Simulation summary

| Compound | System | Theory | Remark | Result |
|---|---|---|---|---|
| breaking of the Si-O bond in a cluster model of SiO<sub>2</sub>, Si(OSiH<sub>3</sub>)F<sub>2</sub>-OSiH<sub>3</sub>, on reaction with HF in the aqueous phase | 2 further explicit waters, etchant at 1 mol/L, associative path | r²SCAN-D4/SMD//B3LYP-D4 | this method missed its lab check; in ωB97M-V/SMD it lies below a neighboring minimum, so is no barrier from that side | relative Gibbs energy of TS2 (hydrogen transfer, 25 °C, separated reactants as zero) 24.4 kJ mol⁻¹; ΔG(separated reactants → Si-O cleavage TS3) at 25 °C 36.5 kJ mol⁻¹ |
| aqueous cleavage of the B-O bond of B(OH)2-OSi(OH)3 (a cluster model of borosilicate glass) by acetic acid | 3 further explicit waters, etchant at 1 mol/L, associative path | r²SCAN-D4/SMD//B3LYP-D4 | this method missed its lab check; in ωB97M-V/SMD it lies below a neighboring minimum, so is no barrier from that side | relative Gibbs energy of TS2 (hydrogen transfer, 25 °C, separated reactants as zero) 42.6 kJ mol⁻¹ |
| aqueous Ga(OH)<sub>2</sub>(H<sub>2</sub>O)-PH<sub>2</sub> + OH⁻ reaction (Ga–P cleavage, GaP cluster model) | 4 further explicit waters, etchant at 1 mol/L, hydrolysis | ωB97M-V/SMD//B3LYP-D4 | this method missed its lab check; in ωB97M-V/SMD it lies below a neighboring minimum, so is no barrier from that side; includes the metal's uptake of water; the metal may hold too few waters | relative Gibbs energy of TS2 (hydrogen transfer, 25 °C, separated reactants as zero) 17.1 kJ mol⁻¹ |
| aqueous-phase scission of the silicon–germanium bond in Si(GeH<sub>3</sub>)<sub>3</sub>-GeH<sub>3</sub> (a molecular model for SiGe) by the F⁻ ion | 3 further explicit waters, etchant at 1 mol/L, associative path | LC-ωPBE-D3(BJ)/SMD//B3LYP-D4 | this method missed its lab check; no saddle was found, so a constrained structure stands in for it | Gibbs free energy of TS2 (Si–Ge bond cleavage) relative to the separated reactants at 25 °C 120.3 kJ mol⁻¹ |
| HF-mediated Si–N bond breaking with H<sub>3</sub>O⁺ participation in the Si(OH)F<sub>2</sub>-NHSiH<sub>3</sub> cluster model of SiN_x in aqueous media | 3 further explicit waters, etchant at 1 mol/L, its parts already together, associative path | ωB97M-V/SMD//B3LYP-D4 | this method missed its lab check; in ωB97M-V/SMD it lies below a neighboring minimum, so is no barrier from that side | Gibbs free energy of TS2 (2 H transfers) relative to the separated reactants at 25 °C 19.1 kJ mol⁻¹ |
| the aqueous cleavage of the Si-N bond of Si(NH2)2F-NHSiH3 (a cluster model of silicon nitride) by HO2⁻ (keeping its O-O bond) | 3 further explicit waters, etchant at 1 mol/L, associative path | LC-ωPBE-D3(BJ)/SMD//B3LYP-D4 | this method missed its lab check; in ωB97M-V/SMD it lies below a neighboring minimum, so is no barrier from that side | relative Gibbs energy of TS2 (hydrogen transfer, 25 °C, separated reactants as zero) 23.8 kJ mol⁻¹ |
| aqueous cleavage of the Ge-N bond of Ge(OH)3-NHGeH3 (a cluster model of germanium oxynitride) by acid hydrolysis with H3O⁺ | 3 further explicit waters, etchant at 1 mol/L, associative path | r²SCAN-D4/SMD//B3LYP-D4 | this method missed its lab check; in ωB97M-V/SMD it lies below a neighboring minimum, so is no barrier from that side | relative Gibbs energy of TS2 (hydrogen transfer, 25 °C, separated reactants as zero) -15.6 kJ mol⁻¹ |
| aqueous cleavage of the Si-N bond of Si(NH2)2(OH)-NHSiH3 (a cluster model of silicon nitride) by water (helped by acetic acid) | 3 further explicit waters, etchant at 1 mol/L, associative path | PBE0-D3(BJ)/SMD//B3LYP-D4 | this method missed its lab check; in ωB97M-V/SMD it lies below a neighboring minimum, so is no barrier from that side | relative Gibbs energy of TS2 (hydrogen transfer, 25 °C, separated reactants as zero) -0.2 kJ mol⁻¹; Gibbs free energy of TS5 (H transfer) relative to the separated reactants at 25 °C -16.2 kJ mol⁻¹ |
| Si(NHSiH<sub>3</sub>)<sub>2</sub>(OH)-NHSiH<sub>3</sub> + NH<sub>3</sub> reaction in water (Si–N bond breaking, silicon nitride cluster model) | 3 further explicit waters, etchant at 1 mol/L, associative path | LC-ωPBE-D3(BJ)/SMD//B3LYP-D4 | this method missed its lab check; in ωB97M-V/SMD it lies below a neighboring minimum, so is no barrier from that side | Gibbs free energy of TS2 (Si–N bond cleavage) relative to the separated reactants at 25 °C 78.6 kJ mol⁻¹ |
| aqueous cleavage of the Si-O bond of Si(OSiH3)2(SiH3)-OSiH3 (a cluster model of silicon's native oxide) by water | 3 further explicit waters, in pure water, associative path | PBE0-D3(BJ)/SMD//B3LYP-D4 | this method missed its lab check; in ωB97M-V/SMD it lies below a neighboring minimum, so is no barrier from that side | G<sub>rel</sub> of transition state 2 (H transfer and Si–O bond rupture, 25 °C, zero at the isolated reactants) 71.1 kJ mol⁻¹ |
| breaking of the Ge-O bond in a cluster model of GeO<sub>2</sub>, Ge(OH)<sub>3</sub>-OGeH<sub>3</sub>, on reaction with HF in the aqueous phase | 3 further explicit waters, etchant at 1 mol/L, associative path | r²SCAN-D4/SMD//B3LYP-D4 | this method missed its lab check; in ωB97M-V/SMD it lies below a neighboring minimum, so is no barrier from that side | relative Gibbs energy of TS2 (hydrogen transfer, 25 °C, separated reactants as zero) 2.8 kJ mol⁻¹ |
| the aqueous cleavage of the Si-N bond of SiF-NH at a corner of the cage Si4(NH)6, whose other corners bear H (a cluster model of silicon nitride) by HF | 3 further explicit waters, etchant at 1 mol/L, associative path | r²SCAN-D4/SMD//B3LYP-D4 | this method missed its lab check; in ωB97M-V/SMD it lies below a neighboring minimum, so is no barrier from that side | Gibbs free energy of TS2 (Si–N bond cleavage) relative to the separated reactants at 25 °C -49.7 kJ mol⁻¹ |
| aqueous cleavage of the Si-O bond of Si(CH3)3-OSiH3 (a cluster model of a low-k organosilicate) by acetic acid | 3 further explicit waters, etchant at 1 mol/L, associative path | ωB97M-V/C-PCM//B3LYP-D4 | this method missed its lab check; in ωB97M-V/SMD it lies below a neighboring minimum, so is no barrier from that side | G<sub>rel</sub> of transition state 2 (H transfer and Si–O bond rupture, 25 °C, zero at the isolated reactants) 119.3 kJ mol⁻¹ |
| aqueous cleavage of the B-N bond of B(OH)2-NHB(NH2)2 (a cluster model of boron nitride) by water (helped by H3PO4) | 3 further explicit waters, etchant at 1 mol/L, associative path | ωB97M-V/SMD//B3LYP-D4 | this method missed its lab check; in ωB97M-V/SMD it lies below a neighboring minimum, so is no barrier from that side | relative Gibbs energy of TS2 (hydrogen transfer, 25 °C, separated reactants as zero) 19.3 kJ mol⁻¹ |
| aqueous Ge-Si scission with the HF/H<sub>3</sub>O⁺ pair as the etchant (Ge(SiH<sub>3</sub>)(OH)<sub>2</sub>-SiH<sub>3</sub> cluster for SiGe) | 3 further explicit waters, etchant at 1 mol/L, its parts already together, associative path | PBE0-D3(BJ)/SMD//B3LYP-D4 | this method missed its lab check; in ωB97M-V/SMD it lies below a neighboring minimum, so is no barrier from that side | G<sub>rel</sub> of transition state 2 (H transfer and Ge–Si bond rupture, 25 °C, zero at the isolated reactants) 156.4 kJ mol⁻¹; ΔG(separated reactants → TS3) at 25 °C with 2 H transfers in TS3 150.0 kJ mol⁻¹ |
| the aqueous cleavage of the Si-N bond of Si(NH2)2-NH in the ring Si(NH2)2NH(SiH2NH)2 (a cluster model of silicon nitride) by HF2⁻ | 3 further explicit waters, etchant at 1 mol/L, associative path | ωB97M-V/C-PCM//B3LYP-D4 | this method missed its lab check; in ωB97M-V/SMD it lies below a neighboring minimum, so is no barrier from that side | relative Gibbs energy of TS2 (hydrogen transfer, 25 °C, separated reactants as zero) 50.7 kJ mol⁻¹; Gibbs free energy of TS3 (H transfer) relative to the separated reactants at 25 °C 49.5 kJ mol⁻¹ |
| aqueous cleavage of the Si-O bond of Si(OSiH3)(OH)2-OSiH3 (a cluster model of SiO2) by water (helped by acetic acid) | 3 further explicit waters, etchant at 1 mol/L, associative path | ωB97M-V/SMD//B3LYP-D4 | this method missed its lab check; in ωB97M-V/SMD it lies below a neighboring minimum, so is no barrier from that side | relative Gibbs energy of TS2 (hydrogen transfer, 25 °C, separated reactants as zero) 79.4 kJ mol⁻¹; Gibbs free energy of TS3 (H transfer) relative to the separated reactants at 25 °C 75.5 kJ mol⁻¹; G(TS4) − G(separated reactants) for Si-O cleavage at 25 °C 74.5 kJ mol⁻¹ |
| the aqueous cleavage of the Si-Ge bond of SiH2(GeH3)-GeH3 (a cluster model of SiGe) by HF2⁻ | 3 further explicit waters, etchant at 1 mol/L, associative path | r²SCAN-D4/SMD//B3LYP-D4 | this method missed its lab check; no saddle was found, so a constrained structure stands in for it | Gibbs free energy of TS2 (Si–Ge bond cleavage) relative to the separated reactants at 25 °C 78.6 kJ mol⁻¹ |
| the aqueous cleavage of the Si-O bond of SiF3-OAs(OH)2 (a cluster model of arsenic-doped oxide) by water | 3 further explicit waters, in pure water, associative path | r²SCAN-D4/SMD//B3LYP-D4 | this method missed its lab check; in ωB97M-V/SMD it lies below a neighboring minimum, so is no barrier from that side | relative Gibbs energy of TS2 (hydrogen transfer, 25 °C, separated reactants as zero) 0.6 kJ mol⁻¹; Gibbs free energy of TS3 (H transfer) relative to the separated reactants at 25 °C 7.3 kJ mol⁻¹ |
| aqueous Si–O cleavage reaction between NH<sub>2</sub>OH (reacting at its O site) and Si(OH)<sub>3</sub>-OSiH<sub>3</sub> (a molecular model of SiO<sub>2</sub>) | 3 further explicit waters, etchant at 1 mol/L, associative path | ωB97M-V/C-PCM//B3LYP-D4 | this method missed its lab check; in ωB97M-V/SMD it lies below a neighboring minimum, so is no barrier from that side | relative Gibbs energy of TS2 (hydrogen transfer, 25 °C, separated reactants as zero) 88.2 kJ mol⁻¹; ΔG(separated reactants → Si-O cleavage TS3) at 25 °C 84.9 kJ mol⁻¹ |
| reaction of H<sub>2</sub>O<sub>2</sub> with GeF<sub>3</sub>–OGe(OH)<sub>3</sub> (model compound for GeO<sub>2</sub>) in water that cleaves the Ge–O linkage but not the reagent's O–O bond | 3 further explicit waters, etchant at 1 mol/L, associative path | ωB97M-V/C-PCM//B3LYP-D4 | this method missed its lab check; in ωB97M-V/SMD it lies below a neighboring minimum, so is no barrier from that side | relative Gibbs energy of TS2 (hydrogen transfer, 25 °C, separated reactants as zero) -1.2 kJ mol⁻¹; ΔG(isolated reactants → H-transfer TS4) at 25 °C -7.5 kJ mol⁻¹; Gibbs free energy of TS5 (H transfer) relative to the separated reactants at 25 °C -9.9 kJ mol⁻¹ |
| Si–O bond-breaking step in the wet etching of SiO<sub>2</sub> (modeled by the Si(OH)F<sub>2</sub>-OSiH<sub>3</sub> cluster) by aqueous HF with H<sub>3</sub>PO<sub>4</sub> | 3 further explicit waters, etchant at 1 mol/L, its parts already together, associative path | r²SCAN-D4/SMD//B3LYP-D4 | this method missed its lab check; in ωB97M-V/SMD it lies below a neighboring minimum, so is no barrier from that side | relative Gibbs energy of TS2 (hydrogen transfer, 25 °C, separated reactants as zero) 29.5 kJ mol⁻¹; ΔG(separated reactants → Si-O cleavage TS3) at 25 °C 32.2 kJ mol⁻¹ |
| Hf(OH)<sub>3</sub>-NHHf(OH)<sub>3</sub> + H<sub>2</sub>O<sub>2</sub> reaction (aq, Hf–N cleavage, O–O retained, cluster model of oxidized Hf nitride surface) | 3 further explicit waters, etchant at 1 mol/L, a path on which the metal first binds the new group | ωB97M-V/C-PCM//B3LYP-D4 | this method missed its lab check; in ωB97M-V/SMD it lies below a neighboring minimum, so is no barrier from that side; includes the metal's uptake of water; the metal may hold too few waters; forms with a further bridge, which can be much lower, were left out | ΔG(TS2, Hf–O formation + H transfer) vs. separated reactants at 25 °C -196.2 kJ mol⁻¹ |
| the aqueous cleavage of the Si-O bond of SiF3-OSi(OH)3 (a cluster model of SiO2) by water (helped by HF) | 3 further explicit waters, etchant at 1 mol/L, associative path | ωB97M-V/SMD//B3LYP-D4 | this method missed its lab check; in ωB97M-V/SMD it lies below a neighboring minimum, so is no barrier from that side | Gibbs free energy of TS2 (2 H transfers) relative to the separated reactants at 25 °C 15.9 kJ mol⁻¹; Gibbs free energy of TS3 (H transfer) relative to the separated reactants at 25 °C 32.4 kJ mol⁻¹ |